According to rev-vdW-DF2, the reaction Co(iPr-dad)2* → Co(iPr-dad)* + iPr-dad* on Co/Si-terminated CoSi(100) precovered with 3.8 I per nm² (1.56 nm² cell, iPr-dad: 1,4-diisopropyl-1,4-diazabutadiene) (remark: the barrier may be too high, as the path starts above the reactants' lowest state; the search may have missed a lower arrangement of the layer; a lower path may have been missed; DFT didn't follow the whole path) has a transition-state Co–C bond length for the bond being broken of 2.88 Å, a magnitude of the imaginary frequency at the transition state in the rigid-slab approximation of 55 cm⁻¹, a q_Bader(ads) at the TS of -0.76 e and an E_ZPE(TS) − E_ZPE(IS) of -0.13 eV.
At the rev-vdW-DF2 level, the reaction Co(CH2CCH2)(CO)* → Co(CO)* + CH2CCH2* on Co(0001) (remark: the saddle has no imaginary mode on a rigid slab) shows a transition-state Co–C bond length for the bond being broken of 2.91 Å, a q_Bader(ads) at the TS of -0.86 e and an E_ZPE(TS) − E_ZPE(IS) of -0.02 eV.